Calculated properties

1. m-zirconia, point defect F<sub>O</sub>, charge +1, at a 3-fold site of O, C1 symmetry, atom: the defect's F, with 3 Zr and 2 O as neighbours: RPBE at r2SCAN's lattice highest single-atom vibrational wavenumber with all other atoms frozen 449 cm^-1